First-principles data

Ni26Bi15S16 (space group P1) by r²SCAN+rVV10 -> density 8.57 g/cm³, states at Fermi level 0.35 per eV per atom
Cs2CdSnO4 (space group I-4) by r2SCAN meta-GGA -> density 5.50 g/cm³, cohesive energy 3.71 eV/atom
CaRh2Ga2 (space group I4/mmm) by r2SCAN meta-GGA -> density 7.06 g/cm³, energy above competing phases -28 meV/atom, cohesive energy 4.51 eV/atom, states at Fermi level 0.25 per eV per atom
monoclinic Li2MgSiTe3Se (space group Cm) by r²SCAN+rVV10 -> density 3.91 g/cm³, energy above competing phases 39 meV/atom, cohesive energy 3.32 eV/atom
Al4Sb2Te2Se (space group Cc) by r²SCAN+rVV10 -> density 4.25 g/cm³, energy above competing phases 13 meV/atom, cohesive energy 3.61 eV/atom
monoclinic RbAu(OH)4 (space group C2/m) by r²SCAN+rVV10 -> density 5.07 g/cm³, energy above competing phases -35 meV/atom, cohesive energy 3.59 eV/atom
cubic Nb2IF4 (space group Im-3m) by r²SCAN+rVV10 -> density 4.27 g/cm³, energy above competing phases 63 meV/atom, cohesive energy 5.15 eV/atom
orthorhombic LaTh2ON3 (space group Pnma) by r²SCAN+rVV10 -> density 9.34 g/cm³, energy above competing phases 69 meV/atom, cohesive energy 7.13 eV/atom
cubic YBi2Mn3O11 (space group Pn-3) by r2SCAN meta-GGA -> density 7.59 g/cm³, energy above competing phases 14 meV/atom, cohesive energy 4.98 eV/atom, states at Fermi level 0.15 per eV per atom
rhombohedral Ca4Th3Sn2As8 (space group R-3m) by r²SCAN+rVV10 -> density 6.15 g/cm³, cohesive energy 4.79 eV/atom, states at Fermi level 0.102 per eV per atom
monoclinic OsTe16S7O56 (space group Pm) by r²SCAN+rVV10 -> density 4.85 g/cm³, energy above competing phases 22 meV/atom, cohesive energy 4.07 eV/atom
tetragonal CuPN2 (space group I-42d) by r2SCAN meta-GGA -> density 5.32 g/cm³, cohesive energy 4.48 eV/atom